Computed values

crystal, case, functional, remark, result
MoCl4 on the (110) surface of molybdenum, -, rev-vdW-DF2, "some starts fell apart, so it may be short-lived", change in zero-point vibrational energy (ZPVE) upon adsorption 0.02 eV; net Bader charge of the adsorbate -1.57 e; ΔΦ upon adsorption (1 adsorbate per 1.12 nm²) -0.21 eV; maximum harmonic vibrational wavenumber of the adsorbate 299 cm⁻¹
adsorbed SiHCl3 on the silicon-terminated (210) surface of TiSi (indexed with b < c < a), -, rev-vdW-DF2, "some starts fell apart, so it may be short-lived", change in zero-point vibrational energy (ZPVE) upon adsorption -0.03 eV; net Bader charge of the adsorbate -0.89 e; ΔΦ upon adsorption (1 adsorbate per 0.97 nm²) 0.43 eV; maximum harmonic vibrational wavenumber of the adsorbate 1474 cm⁻¹
AlHI2 on Al-terminated Al3Ta(110), -, rev-vdW-DF2, -, change in zero-point vibrational energy (ZPVE) upon adsorption 0.03 eV; net Bader charge of the adsorbate -0.94 e; ΔΦ upon adsorption (1 adsorbate per 1.4 nm²) 0.28 eV; maximum harmonic vibrational wavenumber of the adsorbate 1261 cm⁻¹
N2 on the (111) surface of rhodium, -, rev-vdW-DF2, -, change in zero-point vibrational energy (ZPVE) upon adsorption 0.06 eV; net Bader charge of the adsorbate -0.17 e; ΔΦ upon adsorption (1 adsorbate per 1.01 nm²) 0.02 eV; maximum harmonic vibrational wavenumber of the adsorbate 2161 cm⁻¹
Hdmpd adsorbed on Ru(10-15), "Hdmpd: 2,4-dimethyl-1,3-pentadiene", rev-vdW-DF2, -, change in zero-point vibrational energy (ZPVE) upon adsorption -0.01 eV; net Bader charge of the adsorbate -0.36 e; ΔΦ upon adsorption (1 adsorbate per 1.35 nm²) -0.54 eV; maximum harmonic vibrational wavenumber of the adsorbate 3041 cm⁻¹
Al(acac)I2 adsorbed on Al/Ni-terminated NiAl(110), acac: acetylacetonate, rev-vdW-DF2, -, change in zero-point vibrational energy (ZPVE) upon adsorption -0.03 eV; net Bader charge of the adsorbate -1.35 e; ΔΦ upon adsorption (1 adsorbate per 1.64 nm²) -0.34 eV; maximum harmonic vibrational wavenumber of the adsorbate 3022 cm⁻¹
ZrBr3 adsorbed on Si-terminated ZrSi2(021) (axes c < a < b), -, rev-vdW-DF2, -, change in zero-point vibrational energy (ZPVE) upon adsorption 0.02 eV; net Bader charge of the adsorbate -0.13 e; ΔΦ upon adsorption (1 adsorbate per 0.92 nm²) 0.12 eV; maximum harmonic vibrational wavenumber of the adsorbate 246 cm⁻¹
RhCl(PF3)2 adsorbate on the Al/Rh-terminated RhAl(110) facet, -, rev-vdW-DF2, "some starts fell apart, so it may be short-lived", change in zero-point vibrational energy (ZPVE) upon adsorption -0.02 eV; net Bader charge of the adsorbate -1.25 e; ΔΦ upon adsorption (1 adsorbate per 1.77 nm²) 0.35 eV; maximum harmonic vibrational wavenumber of the adsorbate 836 cm⁻¹